DFT results

Calculations on SrMg2Cd9 (I4_1/amd) with DFT-PBEsol yield a shear elastic modulus of 24 GPa and a Young's modulus of elasticity of 63 GPa.
With DFT (r2SCAN), we obtain for YPt2Si (Pnma) a shear elastic modulus of 55 GPa and a Young's modulus of elasticity of 147 GPa.
With r2SCAN+rVV10, we obtain for HfPd5 (Cmmm) a shear elastic modulus of 78 GPa and a Young's modulus of elasticity of 206 GPa.
With DFT (r2SCAN), we obtain for BiSc3S6 (P2_1/m) a shear elastic modulus of 36 GPa and a Young's modulus of elasticity of 92 GPa.
With DFT (r2SCAN), we obtain for ErYAl (Pnma) a shear elastic modulus of 33 GPa and a Young's modulus of elasticity of 83 GPa.
Calculations on Cu3NbSe4 (I-42m) with DFT (r2SCAN) yield a shear elastic modulus of 16 GPa and a Young's modulus of elasticity of 45 GPa.
With DFT-PBEsol, we obtain for BaBi2O6 (P-31m) a shear elastic modulus of 31 GPa and a Young's modulus of elasticity of 81 GPa.
Calculations on Ba2GaHP4O14 (P-1) with r2SCAN+rVV10 yield a shear elastic modulus of 34 GPa and a Young's modulus of elasticity of 89 GPa.